When tin on the gallium site near the interface of a-Al₂O₃ on a-InGa₃Zn₂O₈ (0.7 Å deep in a-InGa₃Zn₂O₈, measured from interface 1) is calculated with HISS (remark: one site in one model; shallow levels aren't counted; includes a wider rearrangement of the stack), the most stable defect charge state with the Fermi energy at the amorphous InGa₃Zn₂O₈ valence-band edge is 1 e and the stable charge q with the Fermi energy at the amorphous InGa₃Zn₂O₈ conduction-band edge is -1 e.